Calculated properties

crystal  space group  case  method  IP [eV]
Ni2Mn3O8  C2/m  (110) surface, ending in O over O and Ni, from the bulk band edges  r2SCAN+U  6.85
Ag2ZnZr2F14(100) slab  C2/m  outermost layer AgF3, subsurface Zr, from the bulk band edges  r2SCAN meta-GGA  8.43
ordered Hf0.875Zr0.125O2(001) slab  P1  outermost layer 2 O, subsurface 2 O, 2 Hf, 2 Hf, 2 O, 2 O, 2 O, 2 O and 2 Hf, from the bulk band edges  r2SCAN meta-GGA  7.92
ordered Mg0.2Hg0.8Te(100) slab  I-4m2  outermost layer MgHg4Te5, subsurface MgHg4Te5, from the bulk band edges  r2SCAN+rVV10  5.19
Bi2OS2(40-1) slab  C2/m  outermost layer half a plane of Bi, subsurface S (out of OS), O (out of OS), half a plane of Bi and S, from the bulk band edges  r2SCAN+rVV10  4.97
Ba2BiIrO6  P-1  (110) surface, ending in 2 O over BiIr, from the bulk band edges  HSE06 hybrid DFT  5.71
stillwellite-type BaBPO5(21-30) slab  -  outermost layer O (out of BO2), subsurface BaPO2 (out of Ba2BP2O2), O, half a plane of O, BaP, BO (out of BO2), O, 2 O (out of 3 O), O, BO2, BaBPO2 (out of Ba2BP2O2), O, half a plane of O and BaP, from the bulk band edges  HSE06 hybrid DFT  8.06
In3AsSe2S  Pmn21  (010) surface, ending in In over Se, from the bulk band edges  r2SCAN+rVV10  5.97
MgAlO(PO4)  P2_1/c  (010) slab, outermost layer O, subsurface O and AlO, from the bulk band edges  HSE06 hybrid DFT  9.32
MgAlON(010) slab  Pca2_1  outermost layer MgO, subsurface AlN, from the bulk band edges  r2SCAN meta-GGA  4.27
Sr3ScSb3(001) slab  P2_1/c  outermost layer Sr, subsurface Sb, from the bulk band edges  r2SCAN+rVV10  3.52
Ba6Y2Ti4O17(10-10) slab  P6_3/mmc  outermost layer 2 O (out of Ba4Ti4O6), subsurface 2 O, Ba4Ti4O4 (out of Ba4Ti4O6) and 8 O, from the bulk band edges  HSE06 hybrid DFT  6.54
Sr2AgIrO6(010) slab  P-1  outermost layer O, subsurface O and O, from the bulk band edges  HSE06 hybrid DFT  6.07
LaSc3(BO3)4(11-1) slab  C2/c  outermost layer 3 O, subsurface ScO, from the bulk band edges  HSE06 hybrid DFT  7.77
Sb2F7(011) slab  P2_1/m  outermost layer half a plane of F, subsurface half a plane of F and F, from the bulk band edges  HSE06 hybrid DFT  9.26
β2-Na2ThF6(01-11) slab  -  outermost layer half a plane of F, subsurface F and F, from the bulk band edges  HSE06 hybrid DFT  10.68